Q: What does r²SCAN+D3(BJ)-ATM give for W$_3$Nb$_{13}$ [Amm2]?
A: The density of states within about 0.4 eV of the Fermi level is 1.135 states/eV per atom.